With rev-vdW-DF2, we obtain for an OH overlayer on the Si-terminated (011) face of PtSi (b < a < c axis setting) (1.58 nm² of surface per periodic cell) (remark: not checked against measurements; the surface itself rearranges; lies above a mixture of thinner and denser layers in rev-vdW-DF2) a mean formation energy per adsorbate at 7.6 per nm², against H₂O(g) and H₂(g) of -1.14 eV and a mean formation energy per adsorbate at 10.1 per nm², against H₂O(g) and H₂(g) of -0.97 eV.
Calculations on the reaction Na-O + H2O → Na-OH + H-O of one molecule with one Na-O bond in amorphous Na₂Si₂O₅ network (at one 2.48 Å bond picked for a low transition state, with the attacked Na bonded to 4 O, and the leaving O to 1 Si and 3 Na at angles of 96°, 120° and 121° to the bond, before the molecule comes) with r2SCAN+rVV10 (remark: a learned potential made the glass) yield a q_Bader(attacked Na) of 0.89 e and a Bader charge q(O) of the leaving atom of -1.63 e.
Calculations on cleavage of NH₂* into NH* and H* on Mo(110) with 12.5 NH per nm² preadsorbed (1.12 nm² of surface per periodic cell) with harmonic transition-state theory on optB88-vdW//rev-vdW-DF2 (remark: the same calculation in rev-vdW-DF2 missed its lab check on clean surfaces' barriers; the barrier may be too high, as the path starts above the reactants' lowest state) yield a lg(k_fwd/s⁻¹) at 200 °C of 2.8, a lg(k_fwd/s⁻¹) at 300 °C of 4.6 and a lg(k_fwd/s⁻¹) at 400 °C of 5.9.
Calculations on an O atom (bonded to 4 In; 2.74 Å from the defect) at an O vacancy (charge +2; the missing O was bonded to 4 In; nearest metals In at 2.3 Å, In at 2.5 Å, In at 2.5 Å, In at 2.6 Å and In at 3.1 Å) in amorphous form of In₂O₃ with r²SCAN (remark: such values missed their lab check; a learned potential made the glass) yield a ¹⁷O quadrupole coupling constant (C_Q) of -2.34 MHz and an asymmetry parameter of the nuclear quadrupole interaction of 0.85.
With ωB97X-D3(BJ), we obtain for gaseous RhI⁺ (quartet, cation of: rhodium monoiodide) (remark: a ground state's spin is unsure) a zero-point vibrational energy (ZPVE) of 0.013 eV and a harmonic wavenumber (ωe) of 210 cm⁻¹.
With ωB97X-D3(BJ), we obtain for gaseous Sn(NEtMe)3 (name: tris(ethylmethylamido)tin) a Sn Hirshfeld charge of 0.43 e, a Hirshfeld charge on each ethylmethylamido ligand of -0.14 e, a Hirshfeld spin population on the Sn atom of 0.46 and a Hirshfeld spin population on each ethylmethylamido ligand of 0.19.
With r²SCAN, we obtain for a Ge_Si-B_Si pair in beta-silicon nitride [No. 176] (in the q = -1 charge state) (remark: such values missed their lab check) a Si 2p core-electron binding energy shift ΔCEBE referenced to defect-free bulk (initial-state model, mean of 2 atoms at a distance of 3.2 Å from the defect centre) of -0.62 eV, a Si 2p core-electron binding energy shift ΔCEBE referenced to defect-free bulk (initial-state model, mean of 2 atoms at a distance of 3.3 Å from the defect centre) of -0.52 eV, an initial-state shift in N 1s core-electron binding energy (ΔCEBE) from its perfect-crystal value, for a single atom 3.6 Å from the defect center of -0.66 eV and a Si 2p core-electron binding energy shift ΔCEBE referenced to defect-free bulk (initial-state model, mean of 2 atoms at a distance of 4.2 Å from the defect centre) of -0.64 eV.
Calculations on the (213) surface of Al3Ti [I4/mmm] (outer planes as cut: Al/Al/Ti/Al at depths of 0.0/0.4/0.7/1.1 Å, axes: 3.8 × 3.8 × 8.6 Å) with RPBE//rev-vdW-DF2 (remark: not checked against measurements) yield a workfunction of 3.91 eV.
With r2SCAN + spin-orbit coupling + Boltzmann transport with a constant relaxation time, we obtain for beta-NbPd₃ (r2SCAN-optimized geometry with lattice parameters c < a < b) (remark: the same calculation in r2SCAN missed its lab check on Hall coefficients for a constant mean free path; a component's sign depends on the scattering that is assumed; so anisotropic that a polycrystal's value can lie far from the mean) an ordinary RH (B ∥ a, B → 0, 295 K) of 9.64 ×10⁻¹⁰ m³/C, an ordinary RH (B ∥ b, B → 0, 295 K) of 2.64 ×10⁻¹⁰ m³/C, an ordinary weak-field Hall coefficient at 295 K with the field along the c axis (negative for electron-like carriers) of 6.61 ×10⁻¹⁰ m³/C and an ordinary RH at 295 K (low-field limit, directional average, negative if electron-like) of 6.30 ×10⁻¹⁰ m³/C.
With DD-PBE0 on HSE06 geometries, we obtain for interstitial H in zinc-blende SiGe [F-43m] (an ordered alloy, charge 0, spin 1/2, about C3v symmetry, nucleus: Ge with 4 Si at 2.38 to 2.41 Å and 1 H at 2.69 Å, 3.86 Å from the atom with the most spin, mean of 3 alike) (remark: this charge is never the stable one; probably depends on the cell's size; sensitive to the k-mesh; the isotropic part lacks core polarization) a ⁷³Ge isotropic HF parameter a of -3.44 MHz and a b(⁷³Ge) (hyperfine tensor with A∥ = a + 2b) of -1.07 MHz.
Calculations on LiMg₂Tl [No. 225] (crystal structure from r2SCAN) with LAK + Boltzmann transport with a constant mean free path (remark: the same calculation in r2SCAN missed its lab check; the lattice has imaginary phonons at 295 K in one or more functionals) yield an effective carrier density derived from the magnitude of the averaged Hall coefficient at 295 K of 12.4 ×10²² cm⁻³ and a Hall mobility μH at 295 K per nanometer of mean free path of 0.234 cm²/(V s).
With PBEsol ΔSCF on r2SCAN geometries, we obtain for Mo on Ge's site in rutile GeO2 [P42/mnm] (charge +2, atom: O with 1 Mo at 1.85 Å and 2 Ge at 1.94 to 2.04 Å, 1.8 Å from the defect) (remark: such values missed their lab check; less sure, as charge may have moved towards the hole) an O 1s core-level binding energy shift from the defect-free crystal of 0.96 eV.
With r2SCAN + harmonic transition-state theory, we obtain for a near-interface Si dangling-bond defect (two Ge neighbors, one Si neighbor) in HfO₂/SiO₂/strained Si₀.₇₅Ge₀.₂₅(001) (lattice-matched in plane to Si) (0.6 Å into the Si0.75Ge0.25 from interface 4, the lower (001) face of Si0.75Ge0.25 against SiO2, total charge 0, reaction: Si-H → bare Si + H on a nearby anion) (remark: one path at one site in one model; the products have a lower arrangement; only H's modes are counted; no tunnelling; the same calculation in HSE06 missed its lab check) a H/D KIE for the reverse step at 125 °C of 1.4 and a H/D KIE for the reverse step at 400 °C of 1.4.
Calculations on the dissociation of adsorbed Mo(NH)F₂ into adsorbed Mo(NH)F and F on Mo/N-terminated β-Mo₂N(001) with r2SCAN+rVV10//rev-vdW-DF2 (remark: this method puts whole depositions too far uphill) yield a ΔE_rxn (species adsorbed separately) of -0.06 eV.
With r2SCAN on HSE06 geometries, we obtain for a Mg_Si-C_O pair in low quartz (silica) (charge 0, spin 1, about C1 symmetry, nucleus: Si with 3 O at 1.62 Å and 1 C at 1.84 Å, 1.84 Å from the atom with the most spin) (remark: the ground state is unsure) a net unpaired spin inside the atomic Voronoi polyhedron of 0.079 electrons.
With ωB97M-V, we obtain for the gas-phase reaction W(NtBu)2(OtBu)2 → W(NtBu)2(OH)(OtBu) + Me2C=CH2 a magnitude of the imaginary vibrational frequency at the first-order saddle point of 915 cm⁻¹, a C-H distance of the breaking bond at the TS of 1.197 angstrom, an O-C distance of the breaking bond at the TS of 2.529 angstrom and a forming O-H bond length in the transition state of 1.569 angstrom.
With rev-vdW-DF2, we obtain for the reaction cyclo[CH(Si)CHCHCHCH]* → (Cp)* + Si* on Si/Ti-terminated C54-TiSi2(131) (axes a < b < c) (remark: not checked against measurements) a ΔE_rxn (species adsorbed separately) of -1.10 eV.
With r²SCAN, we obtain for a Zn atom (bonded to 4 O; 1.99 Å from the defect) at an O vacancy (charge +2; the missing O was bonded to 1 In and 4 Zn; nearest metals Zn at 2.0 Å, Zn at 2.0 Å, In at 2.3 Å, Zn at 2.8 Å and Zn at 2.9 Å) in amorphous In-Zn oxide (In:Zn = 1:3) (remark: such values missed their lab check; a learned potential made the glass) a ⁶⁷Zn NMR quadrupolar coupling parameter C_Q of -20.1 MHz and an asymmetry parameter of the nuclear quadrupole interaction of 0.84.
With B2GP-PLYP-D3(BJ)//ωB97X-D3(BJ), we obtain for the gas-phase dissociative electron attachment e⁻ + Nb(OMe)3 → Nb(OMe)2⁻ + OCH3 (remark: not checked against measurements; spin-contaminated) an Eth (thermochemical, 0 K) of 3.81 eV.
Calculations on the vapor-phase conversion of GaF₃ and SiH₂Cl₂ into GaClF₂ and SiH₂ClF by exchange of ligands with ωB97M-V//ωB97X-D3(BJ) (remark: not checked against measurements) yield a ΔH‡(298 K) relative to separated reactants on the singlet surface of -35.4 kJ mol⁻¹.
Calculations on a Ga atom (neighbours O at 1.82, 1.84 and 1.86 Å; nearest metal Ga at 3.04 Å; 1.7 Å from the defect) at an O vacancy (charge +1; the missing O was bonded to 3 Ga; nearest metals Ga at 1.7 Å, Ga at 1.8 Å, Ga at 1.9 Å, Zn at 3.5 Å and Zn at 3.5 Å) in a-InGaZnO (In:Ga:Zn = 1:3:2) with LAK on r2SCAN geometries (remark: not checked against measurements; a learned potential made the glass; the isotropic part lacks core polarization; this form is never the stable one in HSE06) yield an isotropic component of the ⁶⁹Ga hyperfine coupling tensor of 533 MHz, a smallest-magnitude principal value of the ⁶⁹Ga hyperfine tensor of 494 MHz, a ⁶⁹Ga hyperfine tensor eigenvalue of second-largest magnitude of 497 MHz and a principal ⁶⁹Ga HFCC (largest in magnitude) of 609 MHz.
With HSE06 (relaxed in HSE06), we obtain for a substitutional fluorine impurity (F_O) in amorphous InGaZnO₄ (site-averaged, Fermi level at the conduction band minimum (n-type limit), ½F₂ and ½O₂ references) (remark: a learned potential made the glass; not checked against measurements; some sites trap no further electrons; some of its traps are shallow in r2SCAN, and may ionise in a larger cell) a defect formation energy E^f[X^q] for q = -1 of 0.71 eV.
Calculations on the gas-phase dissociative ionization e⁻ + MgEt(OH) → MgEt + OH⁺ + 2 e⁻ with ωB97M-V//ωB97X-D3(BJ) (remark: not checked against measurements) yield an Eth (thermochemical, 0 K) of 17.71 eV.
Calculations on a vacancy of Ga next to a vacancy of N in wurtzite GaN [P63mc] (in its lowest form at each charge) with r²SCAN (remark: its two charges lie on unlike sites or axes; not checked against measurements) yield a (−2/−1) defect level above the top of the valence band of 1.34 eV, a pressure coefficient of the energy separation from the VBM up to the (-1/-2) level of 0 meV/GPa and a d[EC − ε(-1/-2)]/dP of 36 meV/GPa.
With rev-vdW-DF2, we obtain for HCN(ads) → CH(ads) + N(ads) on CoAl(110) with mixed Al/Co termination (remark: not checked against measurements) a ΔE_rxn (species adsorbed separately) of 0.00 eV.
With PBEsol at r2SCAN's lattice, we obtain for N on O's site in HfZrO4 [Pc] (polar orthorhombic phase, Hf and Zr in alternate (001) planes, charge +3, at a 3-fold site of O, C1 symmetry, local vibrational mode: the 2nd highest of 2, mainly a stretch of O-N) (remark: its lab check passed, but had no case like this; the structure may be metastable in r2SCAN; may lie within the host's longitudinal optical band) a ν_harm of 810 cm⁻¹.
With ωB97M-V//ωB97X-D3(BJ), we obtain for the unimolecular decomposition of AsHF₂(g) to AsF₂(g) and H(g) (remark: not checked against measurements) a bond strength (BDE, 0 K) of 2.82 eV.
With r2SCAN on HSE06 geometries, we obtain for the point defect Al_Hf in m-hafnium oxide (charge +1, spin 1, about C1 symmetry, nucleus: O with 1 Al at 1.99 Å and 3 Hf at 2.20 to 2.55 Å, 3.07 Å from the atom with the most spin) (remark: a lower, rearranged state exists) a quadrupolar coupling constant χ of oxygen-17 of -1.86 MHz and a net unpaired spin inside the atomic Voronoi polyhedron of 0.095 electrons.
Calculations on one Au adatom on freestanding perfect 1H-WSe₂ monolayer with the in-plane lattice expanded by 2% biaxially (adsorbed state, 81-atom supercell of the sheet) with HSE06+rVV10 on r2SCAN+rVV10 geometries yield a HOMO energy relative to the vacuum level on the atom's side of -5.08 eV and a lowest unoccupied eigenvalue aligned to the electrostatic vacuum potential on the atom's side of -4.23 eV.
With r²SCAN, we obtain for an In atom (bonded to 5 O; to 6 O without the defect; 3.17 Å from the defect) at an O vacancy (charge +2; the missing O was bonded to 3 In; nearest metals In at 2.3 Å, In at 2.3 Å, In at 2.5 Å, In at 3.1 Å and In at 3.2 Å) in amorphous In-Ga-Zn oxide (In:Ga:Zn = 10:1:1) (remark: such values missed their lab check, which had only other elements; a learned potential made the glass) a ¹¹⁵In nuclear quadrupole coupling constant (C_Q) of 185 MHz and an asymmetry parameter of the nuclear quadrupole interaction of 0.61.
Calculations on the gas-phase reaction In(NMe2)3 + H2O → In(NMe2)2(OH) + HNMe2 with transition-state theory on PBE0-D3(BJ) (remark: not checked against measurements; the saddle lies below the separated products; the reactants first form a complex; the barrier from the reactants' complex may be much higher; at the collision or kT/h limit) yield a log10 of the reaction frequency per molecule (s⁻¹) in 100 Pa of co-reactant at 200 °C of 7.0.
With transition-state theory on r2SCAN+rVV10, we obtain for the reaction O-H* + WCl5 → O-WCl4* + HCl at a full inhibitor layer of bis(dimethylamino)dimethylsilane (bound by SiMe2(NMe2)2 + H* → SiC4H12N* + C2H7N; 1.8 per nm²) on amorphous Al₂O₃ surface with an OH density of 7.2 nm⁻² (1.11 nm² slab cell, gas phase at 10 Pa) (remark: not checked against measurements; from a constrained structure, not a true saddle; one patch of a glass that a learned potential made; the slab has a lower form; the top may be a constrained point on the way into the layer; with estimated vibrations) a common logarithm of the net per-site reaction rate in s⁻¹ at 250 °C, competition from other reactions ignored of 1.2, a common logarithm of the net per-site reaction rate in s⁻¹ at 400 °C, competition from other reactions ignored of 0.7 and a common logarithm of the net per-site reaction rate in s⁻¹ at 550 °C, competition from other reactions ignored of 0.5.